{"compound": "BiOCl on PtSeS", "method": "r2SCAN+rVV10", "binding energy [meV/Å²]": 12.5, "spacing [Å]": 3.31, "interface dipole [eV]": -0.146}
{"compound": "monolayer tungsten ditelluride stacked on monolayer palladium disulfide", "method": "r2SCAN+rVV10", "binding energy [meV/Å²]": 16.8, "spacing [Å]": 3.48, "interface dipole [eV]": -0.0724}
{"compound": "monolayer lanthanum oxybromide stacked on monolayer molybdenum diselenide", "method": "r2SCAN+rVV10", "binding energy [meV/Å²]": 12.7, "spacing [Å]": 3.53, "interface dipole [eV]": -0.0857}
{"compound": "monolayer zirconium nitride iodide stacked on monolayer antimony triiodide", "method": "r2SCAN+rVV10", "binding energy [meV/Å²]": 11.5, "spacing [Å]": 3.78, "interface dipole [eV]": -0.0186}
{"compound": "monolayer WSSe stacked on monolayer bismuth telluroiodide", "method": "r2SCAN+rVV10", "binding energy [meV/Å²]": 13.6, "spacing [Å]": 3.63, "interface dipole [eV]": -0.00804}
{"compound": "monolayer carbon monofluoride stacked on monolayer BiClTe", "method": "r2SCAN+rVV10", "binding energy [meV/Å²]": 11.3, "spacing [Å]": 3.26}
{"compound": "monolayer lead(II) oxide stacked on monolayer gallium(II) sulfide", "method": "r2SCAN+rVV10", "binding energy [meV/Å²]": 10.6, "spacing [Å]": 3.67, "interface dipole [eV]": -0.0103}
{"compound": "HfNBr on In2Se3-oct", "method": "r2SCAN+rVV10", "binding energy [meV/Å²]": 12.9, "spacing [Å]": 3.50, "interface dipole [eV]": -0.115}
{"compound": "monolayer hafnium nitride chloride stacked on monolayer tin diselenide", "method": "r2SCAN+rVV10", "binding energy [meV/Å²]": 12.3, "spacing [Å]": 3.50, "interface dipole [eV]": -0.0571}
{"compound": "monolayer bismuth telluride stacked on monolayer PtSeS", "method": "r2SCAN+rVV10", "binding energy [meV/Å²]": 14.7, "spacing [Å]": 3.39, "interface dipole [eV]": -0.215}
{"compound": "monolayer PtSSe stacked on monolayer MoSTe", "method": "r2SCAN+rVV10", "binding energy [meV/Å²]": 16.1, "spacing [Å]": 3.74, "interface dipole [eV]": 0.115}
{"compound": "monolayer calcium hydroxide stacked on monolayer BiBrTe", "method": "r2SCAN+rVV10", "binding energy [meV/Å²]": 11.1, "spacing [Å]": 2.49, "interface dipole [eV]": -0.175}
{"compound": "monolayer zirconium nitride chloride stacked on monolayer bismuth triiodide", "method": "r2SCAN+rVV10", "binding energy [meV/Å²]": 9.98, "spacing [Å]": 3.58, "interface dipole [eV]": -0.0296}
{"compound": "monolayer MoSSe stacked on monolayer PbBi₂Te₄", "method": "r2SCAN+rVV10", "binding energy [meV/Å²]": 15.3, "spacing [Å]": 3.57, "interface dipole [eV]": 0.0178}
{"compound": "monolayer WSTe stacked on monolayer MoTeSe", "method": "r2SCAN+rVV10", "binding energy [meV/Å²]": 18.1, "spacing [Å]": 3.70, "interface dipole [eV]": -0.151}
{"compound": "monolayer CH stacked on monolayer MoSTe", "method": "r2SCAN+rVV10", "binding energy [meV/Å²]": 15.2, "spacing [Å]": 3.04, "interface dipole [eV]": -0.0606}